Calculated properties

B2 CoHf / vdW-DF (remark: not the ground state; doubtful: the cell isn't fully relaxed) / electronic DOS in a window of about ±0.2 eV centered on the Fermi energy 0.825 states/eV per atom / Fermi velocity averaged over the Fermi surface 3.797 10⁵ m/s / spin polarisation in the vicinity of the Fermi level 4.06 % / largest on-site spin moment 0.964 Bohr magnetons
orthorhombic Ta2VC3 (Immm) / DFT (LDA) / electronic DOS in a window of about ±0.2 eV centered on the Fermi energy 0.445 states/eV per atom
hexagonal TaNbN2 (P-6m2), under biaxial strain of -1.2% in the (0001) plane / DFT-PBEsol / electronic DOS in a window of about ±0.2 eV centered on the Fermi energy 0.071 states/eV per atom / strain energy per atom 8.293 meV/atom / mean in-plane normal stress in the tension-positive convention -10.08 GPa
tetragonal NiCuAl4 (P4/mmm) / DFT (LDA) / electronic DOS in a window of about ±0.2 eV centered on the Fermi energy 0.328 states/eV per atom